Relaxed structures from a DFT study of Ti substituting for Ru at the Σ5 (210)[001] symmetric tilt grain boundary in CsCl-type RuAl

They can include metastable forms and reference structures, such as a clean host or a free molecule. Learned potentials proposed many of the starting structures, and made any amorphous part.

A bicrystal and its third vector (Al102Ru101Ti), relaxed in r2SCAN:
204
Lattice="8.9491 0 0 0 13.3405 0.003 0 0.0052 23.1046" pbc="T T T"
Al 1.492 8.798 0.245
Al 4.475 8.797 0.246
Al 7.458 8.797 0.246
Ru 0.001 10.872 0.183
Ru 2.982 10.872 0.183
Ru 5.966 10.87 0.184
Al 1.492 2.018 0.32
Al 4.475 2.019 0.321
Al 7.458 2.019 0.321
Ru 0 4.006 0.524
Ru 2.983 4.006 0.524
Ru 5.966 4.006 0.522
Al 1.492 5.801 1.626
Al 4.475 5.801 1.628
Al 7.458 5.801 1.628
Al 1.492 12.452 1.624
Al 4.476 12.452 1.624
Al 7.457 12.452 1.624
Ru 0 1.162 2.045
Ru 2.983 1.161 2.045
Ru 5.966 1.163 2.045
Ru 0 7.878 1.986
Ru 2.983 7.878 1.986
Ru 5.966 7.879 1.991
Al 1.492 3.216 2.709
Al 4.476 3.217 2.713
Al 7.456 3.217 2.713
Al 1.492 9.847 2.753
Al 4.475 9.846 2.757
Al 7.458 9.846 2.757
Ru 0 11.789 3.45
Ru 2.984 11.788 3.45
Ru 0.001 5.164 3.467
Ru 2.983 5.164 3.467
Ru 5.966 5.167 3.469
Ru 5.966 11.79 3.453
Al 1.492 0.486 4.086
Al 4.473 0.488 4.085
Al 7.46 0.488 4.085
Al 1.492 7.194 4.067
Al 4.474 7.192 4.073
Al 7.459 7.192 4.073
Ru 0.002 2.485 4.701
Ru 2.982 2.485 4.701
Ru 5.967 2.481 4.705
Ru 0.005 9.154 4.739
Ru 2.979 9.154 4.739
Ru 5.967 9.153 4.739
Al 4.47 4.46 5.447
Al 7.462 4.46 5.448
Al 1.492 4.459 5.451
Al 1.492 11.111 5.499
Al 4.477 11.109 5.498
Al 7.456 11.109 5.497
Ru 0.009 6.502 6.078
Ru 2.975 6.502 6.078
Ru 5.966 6.498 6.084
Ru 2.986 13.135 6.064
Ru 5.966 13.132 6.067
Ru 8.947 13.135 6.064
Al 1.492 1.813 6.698
Al 4.472 1.816 6.698
Al 7.461 1.816 6.699
Al 4.456 8.489 6.726
Al 7.477 8.489 6.726
Al 1.492 8.497 6.759
Ru 0.006 3.796 7.431
Ru 2.978 3.796 7.431
Ru 5.966 3.8 7.429
Ru 2.992 10.435 7.51
Ru 5.967 10.391 7.527
Ru 8.941 10.436 7.509
Al 1.492 5.83 8.019
Al 4.451 5.818 7.994
Al 7.482 5.817 7.994
Al 1.492 12.475 8.024
Al 4.484 12.474 8.032
Al 7.448 12.475 8.032
Ru 0.005 1.14 8.715
Ru 2.979 1.14 8.715
Ru 5.966 1.152 8.716
Ru 5.966 7.771 8.823
Ru 3.02 7.808 8.87
Ru 8.913 7.809 8.871
Al 4.442 3.038 9.446
Al 7.492 3.038 9.446
Al 1.491 3.053 9.452
Al 1.492 9.776 9.534
Al 4.495 9.736 9.628
Al 7.437 9.735 9.628
Ru 5.967 5.058 9.911
Ru 2.986 5.121 9.99
Ru 8.947 5.122 9.991
Ru 0.003 11.833 10.05
Ru 2.981 11.833 10.05
Ru 5.966 11.835 10.061
Al 1.492 0.515 10.593
Al 4.474 0.519 10.586
Al 7.459 0.518 10.586
Ti 1.492 7.126 10.679
Ru 4.639 7.05 10.832
Ru 7.293 7.049 10.833
Ru 2.986 2.412 11.725
Ru 5.966 2.426 11.726
Ru 8.946 2.412 11.725
Al 1.492 4.448 11.813
Al 4.483 4.481 11.796
Al 7.45 4.481 11.796
Ru 0.002 9.177 11.826
Ru 2.981 9.176 11.826
Al 1.492 11.224 11.863
Al 4.452 11.269 11.87
Al 7.48 11.269 11.87
Ru 5.966 9.308 11.994
Al 1.491 0.875 13.184
Al 4.471 0.871 13.181
Al 7.461 0.871 13.181
Al 1.491 7.566 13.246
Al 4.476 7.564 13.182
Al 7.457 7.565 13.182
Ru 2.986 5.478 13.501
Ru 5.966 5.489 13.489
Ru 8.947 5.478 13.5
Ru 0.011 12.151 13.582
Ru 2.972 12.151 13.582
Ru 5.966 12.163 13.564
Al 1.492 3.493 14.317
Al 4.476 3.489 14.306
Al 7.456 3.489 14.306
Al 1.492 10.138 14.306
Al 4.496 10.137 14.281
Al 7.436 10.137 14.281
Ru 0 1.544 15.009
Ru 2.982 1.544 15.009
Ru 5.966 1.544 15.003
Ru 2.994 8.199 15.022
Ru 5.966 8.187 15.014
Ru 8.939 8.199 15.022
Al 1.492 6.145 15.601
Al 4.477 6.146 15.597
Al 7.455 6.146 15.596
Al 1.491 12.848 15.644
Al 4.478 12.848 15.631
Al 7.454 12.848 15.631
Ru 0 4.19 16.274
Ru 2.985 4.189 16.274
Ru 5.967 4.189 16.269
Ru 2.99 10.867 16.26
Ru 5.966 10.867 16.266
Ru 8.943 10.867 16.26
Al 1.492 8.902 17.006
Al 4.48 8.899 17.011
Al 7.452 8.899 17.011
Al 1.492 2.245 17.066
Al 4.476 2.245 17.064
Al 7.457 2.245 17.064
Ru 2.985 0.222 17.62
Ru 5.966 0.221 17.618
Ru 8.947 0.221 17.62
Ru 5.967 6.847 17.598
Ru -0.001 6.852 17.596
Ru 2.985 6.852 17.596
Al 1.492 11.537 18.248
Al 1.492 4.863 18.255
Al 4.475 4.862 18.256
Al 7.458 4.862 18.256
Al 4.474 11.538 18.254
Al 7.458 11.538 18.254
Ru 0.001 9.555 18.993
Ru 2.983 9.555 18.993
Ru 5.967 9.557 18.997
Ru 0 2.955 19.099
Ru 2.984 2.955 19.099
Ru 5.967 2.954 19.096
Al 1.492 7.527 19.513
Al 4.476 7.527 19.516
Al 7.456 7.527 19.516
Al 1.492 0.87 19.578
Al 4.476 0.87 19.579
Al 7.457 0.871 19.579
Ru 0.001 12.189 20.272
Ru 2.983 12.189 20.272
Ru 5.967 12.19 20.273
Ru 0 5.569 20.357
Ru 2.984 5.569 20.357
Ru 5.966 5.566 20.364
Al 1.492 10.278 21.014
Al 4.476 10.277 21.015
Al 7.457 10.277 21.015
Al 1.492 3.647 21.236
Al 4.474 3.645 21.236
Al 7.459 3.645 21.236
Ru 0 8.179 21.495
Ru 2.983 8.179 21.495
Ru 5.966 8.176 21.498
Ru 0 1.514 21.589
Ru 2.983 1.514 21.589
Ru 5.966 1.515 21.591
Al 1.492 12.811 22.138
Al 4.476 12.81 22.138
Al 7.457 12.81 22.138
Ru 1.492 6.214 22.337
Ru 4.469 6.213 22.338
Ru 7.464 6.213 22.338
